{"compound": "La2 Pd1 Sn3", "space_group": "Cm", "method": "DFT-r2SCAN", "elastic stiffness constant C44 [GPa]": 38.1, "elastic stiffness constant C55 [GPa]": 21.6, "elastic stiffness constant C66 [GPa]": 29.2, "elastic stiffness constant C15 [GPa]": -0.8, "elastic stiffness constant C25 [GPa]": 10.3, "elastic stiffness constant C35 [GPa]": -4.6}
{"compound": "Mg1 Ru4 Si3", "space_group": "P4/mmm", "method": "DFT-r2SCAN", "elastic stiffness constant C11 [GPa]": 416, "elastic stiffness constant C12 [GPa]": 189, "elastic stiffness constant C13 [GPa]": 142, "elastic stiffness constant C33 [GPa]": 411, "elastic stiffness constant C44 [GPa]": 111, "elastic stiffness constant C66 [GPa]": 154}
{"compound": "Mn1 Ru5", "space_group": "P-62m", "method": "DFT-r2SCAN", "elastic stiffness constant C11 [GPa]": 515, "elastic stiffness constant C12 [GPa]": 179, "elastic stiffness constant C13 [GPa]": 137, "elastic stiffness constant C33 [GPa]": 524, "elastic stiffness constant C44 [GPa]": 149}
{"compound": "BiGaO3", "space_group": "Cm", "method": "DFT-r2SCAN", "remark": "elastically unstable", "elastic stiffness constant C44 [GPa]": 28.1, "elastic stiffness constant C55 [GPa]": 68.6, "elastic stiffness constant C66 [GPa]": 23.4, "elastic stiffness constant C15 [GPa]": 32.3, "elastic stiffness constant C25 [GPa]": 24.4, "elastic stiffness constant C35 [GPa]": 27.3}
{"compound": "O4 Se1 Sn1", "space_group": "Ima2", "method": "DFT-r2SCAN", "elastic stiffness constant C11 [GPa]": 236, "elastic stiffness constant C12 [GPa]": 32.8, "elastic stiffness constant C13 [GPa]": 27.3, "elastic stiffness constant C22 [GPa]": 83.3, "elastic stiffness constant C23 [GPa]": 17.4, "elastic stiffness constant C33 [GPa]": 131}
{"compound": "Al1 Co1 Mn1 Nb1", "space_group": "F-43m", "method": "DFT-r2SCAN", "elastic stiffness constant C11 [GPa]": 392, "elastic stiffness constant C12 [GPa]": 129, "elastic stiffness constant C44 [GPa]": 132}
{"compound": "C1 Nb1 Ta1", "space_group": "C2/m", "method": "DFT-r2SCAN", "elastic stiffness constant C46 [GPa]": 8.2}
{"compound": "Ag1 Sr2 Zn1", "space_group": "P21/m", "method": "DFT-r2SCAN", "elastic stiffness constant C44 [GPa]": 13.1, "elastic stiffness constant C55 [GPa]": 10.7, "elastic stiffness constant C66 [GPa]": 15.3, "elastic stiffness constant C15 [GPa]": 3.9, "elastic stiffness constant C25 [GPa]": 1.0, "elastic stiffness constant C35 [GPa]": -3.0}
{"compound": "CrV5(PO4)6", "space_group": "P1", "method": "r²SCAN+U", "elastic stiffness constant C24 [GPa]": 0.0, "elastic stiffness constant C25 [GPa]": 9.1, "elastic stiffness constant C26 [GPa]": -18.7, "elastic stiffness constant C34 [GPa]": -7.4, "elastic stiffness constant C35 [GPa]": -22.4, "elastic stiffness constant C36 [GPa]": 0.4}
{"compound": "Cs2 H6 Li1 Rh1", "space_group": "P-3m1", "method": "DFT-r2SCAN", "elastic stiffness constant C11 [GPa]": 34.6, "elastic stiffness constant C12 [GPa]": 14.0, "elastic stiffness constant C13 [GPa]": 0.7, "elastic stiffness constant C33 [GPa]": 60.4, "elastic stiffness constant C44 [GPa]": 5.9, "elastic stiffness constant C14 [GPa]": 1.8}
{"compound": "Pd2 Ta1 Zn1", "space_group": "P4/mmm", "method": "DFT-r2SCAN", "elastic stiffness constant C11 [GPa]": 311, "elastic stiffness constant C12 [GPa]": 109, "elastic stiffness constant C13 [GPa]": 156, "elastic stiffness constant C33 [GPa]": 237, "elastic stiffness constant C44 [GPa]": 108, "elastic stiffness constant C66 [GPa]": 47.2}
{"compound": "C1 Hf1 Se1 Ti1", "space_group": "P63mc", "method": "DFT-r2SCAN", "elastic stiffness constant C11 [GPa]": 308, "elastic stiffness constant C12 [GPa]": 90.8, "elastic stiffness constant C13 [GPa]": 93.4, "elastic stiffness constant C33 [GPa]": 330, "elastic stiffness constant C44 [GPa]": 135}